First-principles data

With DFT (r2SCAN), we obtain for Nb$_4$SbS$_8$ (space group P6$_3$/mmc, No. 194) a nearest neighbours (Nb–S) of 2.46 Å and a nearest neighbours (Sb–S) of 2.73 Å. With DFT (r2SCAN), we obtain for Rb2Ga2O(PO4)2 (space group P-1) a nearest neighbours (P–O) of 1.49 Å, a nearest neighbours (Ga–O) of 1.76 Å and a nearest neighbours (Rb–O) of 2.82 Å. With DFT (r2SCAN), we obtain for PdTeO$_4$ (space group Pbcn, No. 60) a nearest neighbours (Te–O) of 1.88 Å and a nearest neighbours (Pd–O) of 2.15 Å. With DFT (r2SCAN), we obtain for Na2InF5 (space group Cmcm) a nearest neighbours (In–F) of 2.03 Å and a nearest neighbours (Na–F) of 2.20 Å. With r²SCAN+U, we obtain for CsPuMo2O8 (space group P-3m1) a nearest neighbours (Mo–O) of 1.72 Å, a nearest neighbours (Pu–O) of 2.34 Å and a nearest neighbours (Cs–O) of 3.25 Å. Calculations on CsBiCuCl$_6$ (space group C2, No. 5) with r²SCAN+U+rVV10 yield a nearest neighbours (Cu–Cl) of 2.29 Å, a nearest neighbours (Bi–Cl) of 2.63 Å and a nearest neighbours (Cs–Cl) of 3.40 Å. With r²SCAN+U, we obtain for FeAs$_3$O$_9$ (space group Cc, No. 9) a nearest neighbours (As–O) of 1.64 Å and a nearest neighbours (Fe–O) of 1.99 Å. With DFT (r2SCAN), we obtain for AgVSe$_2$ (space group Pbcm, No. 57) a nearest neighbours (Ag–Se) of 2.49 Å and a nearest neighbours (V–Se) of 2.52 Å. Calculations on Tl9GdSe6 (space group I4/m) with r²SCAN+rVV10 yield a nearest neighbours (Gd–Se) of 2.89 Å and a nearest neighbours (Tl–Se) of 3.01 Å. Calculations on gallium sesquioxide (Ga$_2$O$_3$) (space group Cmc2$_1$, No. 36) with DFT (r2SCAN) yield a nearest neighbours (Ga–O) of 1.77 Å. With DFT (r2SCAN), we obtain for PtCu$_6$Ga$_2$ (space group C2/c, No. 15) a nearest neighbours (Cu–Cu) of 2.40 Å, a nearest neighbours (Cu–Ga) of 2.44 Å and a nearest neighbours (Pt–Ga) of 2.52 Å. With r²SCAN+rVV10, we obtain for La2AgScTe5 (space group Cmc21) a nearest neighbours (Ag–Te) of 2.69 Å, a nearest neighbours (Sc–Te) of 2.84 Å and a nearest neighbours (La–Te) of 3.22 Å. With r²SCAN+rVV10, we obtain for Cs$_3$PaPu$_2$Te$_6$ (space group C2/m, No. 12) a nearest neighbours (Pa–Te) of 3.12 Å, a nearest neighbours (Pu–Te) of 3.20 Å and a nearest neighbours (Cs–Te) of 3.78 Å. Calculations on ScZr$_2$Sn$_2$ (space group P4/mbm, No. 127) with DFT (r2SCAN) yield a nearest neighbours (Zr–Sn) of 2.92 Å and a nearest neighbours (Sc–Sn) of 2.96 Å. With DFT (r2SCAN), we obtain for V$_4$MoMn (space group P4/mmm, No. 123) a nearest neighbours (V–Mn) of 2.56 Å, a nearest neighbours (V–V) of 2.60 Å and a nearest neighbours (V–Mo) of 2.61 Å. Calculations on Na$_2$BaMnCl$_8$ (space group P2/m, No. 10) with r²SCAN+U+rVV10 yield a nearest neighbours (Mn–Cl) of 2.27 Å, a nearest neighbours (Na–Cl) of 2.80 Å and a nearest neighbours (Ba–Cl) of 3.10 Å. Calculations on NaGaHfCl$_6$ (space group P$\bar{3}$1c, No. 163) with r²SCAN+rVV10 yield a nearest neighbours (Hf–Cl) of 2.46 Å, a nearest neighbours (Na–Cl) of 2.75 Å and a nearest neighbours (Ga–Cl) of 2.97 Å. Calculations on ZrMn6AlSn5 (space group P-6m2) with DFT (r2SCAN) yield a nearest neighbours (Mn–Al) of 2.66 Å, a nearest neighbours (Mn–Sn) of 2.70 Å and a nearest neighbours (Zr–Sn) of 2.98 Å. With r²SCAN+rVV10, we obtain for BaCaSiS$_4$ (space group P2$_1$/m, No. 11) a nearest neighbours (Si–S) of 2.10 Å, a nearest neighbours (Ca–S) of 2.83 Å and a nearest neighbours (Ba–S) of 3.09 Å. Calculations on K$_3$As$_{11}$ (space group Pbcn, No. 60) with r²SCAN+rVV10 yield a nearest neighbours (As–As) of 2.39 Å and a nearest neighbours (K–As) of 3.30 Å. Calculations on KNiPuF$_6$ (space group P312, No. 149) with r²SCAN+U yield a nearest neighbours (Ni–F) of 2.02 Å, a nearest neighbours (Pu–F) of 2.29 Å and a nearest neighbours (K–F) of 2.68 Å. Calculations on filled skutterudite SrRu$_4$As$_{12}$ with DFT (r2SCAN) yield a nearest neighbours (Ru–As) of 2.46 Å and a nearest neighbours (Sr–As) of 3.28 Å. With DFT (r2SCAN), we obtain for ScIr$_6$Ga$_5$ (space group Immm, No. 71) a nearest neighbours (Ir–Ga) of 2.60 Å and a nearest neighbours (Sc–Ir) of 2.70 Å. Calculations on PbMnF4 (space group C2/c) with r²SCAN+U yield a nearest neighbours (Mn–F) of 2.09 Å and a nearest neighbours (Pb–F) of 2.33 Å.